{"formula": "gas-phase protolysis Rh(EtCp)(chd) + HBr → Rh(chd)Br + EtCpH", "case": "EtCpH: 1-ethylcyclopentadiene, chd: 1,3-cyclohexadiene", "xc": "transition-state theory with Eckart tunneling on PBE0-D3(BJ)//ωB97X-D3(BJ)", "remark": "the same calculation in ωB97M-V missed its lab check on rates", "log10 of the bimolecular rate constant in cm³/(molecule·s) at 100 °C (high-pressure limit)": -20.7, "log10 of the bimolecular rate constant in cm³/(molecule·s) at 200 °C (high-pressure limit)": -19.2, "log10 of the bimolecular rate constant in cm³/(molecule·s) at 300 °C (high-pressure limit)": -18.3, "log10 of the bimolecular rate constant in cm³/(molecule·s) at 400 °C (high-pressure limit)": -17.6}